formula & symmetry & method & elastic stiffness constant C$_{44}$ [GPa] & Hill-averaged Poisson ratio & speed of sound (longitudinal, polycrystalline) [km s⁻¹] & transverse sound velocity v$_{t}$ of the polycrystalline aggregate [km s⁻¹] & Debye temperature from elastic constants [K] \\
\hline
Cd$_{2}$HgSSe$_{2}$ & P3m1, No. 156 & DFT (PBEsol) & 13.26 & 0.371 & 3.455 & 1.563 & 174.5 \\
KInF3 & R-3 & vdW-DF & 4.96 & 0.387 & 3.366 & 1.444 & 178.3 \\